Computed values

compound	space group	case	functional	nearest-neighbor As–Si distance (4 Si atoms) [Å]	stretching force constant between arsenic and each of its 4 nearest silicon atoms [eV/Å²]
diamond cubic Si	Fd-3m, #227	substitutional As, defect charge of +1	r²SCAN	2.42	6.1